1. a-HfO₂ with OH coverage of 6.7 nm⁻², C atom (bonded to 2 N, and to Hf of the surface) of intact adsorbed 1,3-dimethylimidazol-2-ylidene, coverage 0.84 per nm²: r2SCAN+rVV10 (remark: one small patch, and a learned potential made the glass) interatomic distance between bonded C and N atoms 1.36 Å, length of the C-Hf bond to the substrate 2.48 Å, Δz above the uppermost heavy atom of the adsorbate-free surface -1.0 Å